DFT results

Interstitial vanadium diffusion in TaB2 (#191) was studied in r²SCAN, where its Bader atomic charge of vanadium in the transition-state configuration equals 0.55 e, its local magnetic moment on V in the transition state equals 0 μB, its relaxation volume ΔV_rel at the transition state equals 21.1 Å3, its shortest V-B interatomic distance at the saddle point equals 2.00 angstrom and its shortest V-Ta interatomic distance at the saddle point equals 2.10 angstrom.

Interstitial vanadium diffusion in HfB2 (#191) was studied in r²SCAN, where its Bader atomic charge of vanadium in the transition-state configuration equals 0.40 e, its local magnetic moment on V in the transition state equals 0 μB, its relaxation volume ΔV_rel at the transition state equals 20.7 Å3, its shortest V-B interatomic distance at the saddle point equals 1.91 angstrom and its shortest V-Hf interatomic distance at the saddle point equals 1.94 angstrom.

V migration by the vacancy mechanism in RhAl (Pm-3m) (on Al's site, paired with a vacancy of Al) was studied in r²SCAN, where its Bader charge of V in the lowest-energy configuration equals 1.13 e, its V magnetic moment in the lowest-energy configuration equals 1.80 μB, its ΔV_rel (ground state) equals -4.1 Å3, its nearest vanadium-rhodium separation in the lowest-energy state equals 2.58 angstrom and its nearest vanadium-aluminum separation in the lowest-energy state equals 2.94 angstrom.